amorphous InGaZnO₄ (a-InGaZnO₄), O atom (neighbours Ga at 1.92 Å (which has 4 O), Zn at 1.97 Å (4 O), In at 2.13 Å (5 O), Zn at 2.25 Å (5 O); 2.48 Å from the defect) at an O vacancy (charge 0; the missing O was bonded to 3 In and 1 Ga; nearest metals Ga at 1.8 Å, In at 2.0 Å, In at 2.3 Å, In at 2.6 Å and Ga at 3.6 Å), broadening of 1 eV, energy axis shifted so the ZnO peak matches experiment by LAK with a full core hole on r²SCAN geometries (remark: such values missed their lab check; a learned potential made the glass; it may ionize in a larger cell) => onset of the O K-edge absorption (where the cross-section reaches 0.25 Mb) 531.49 eV, centroid of the O K-edge absorption (over 528 to 548 eV) 538.59 eV, peak energy of the O K-edge absorption (1st of 2 peaks) 534.1 eV, peak energy of the O K-edge absorption (2nd of 2 peaks) 540.4 eV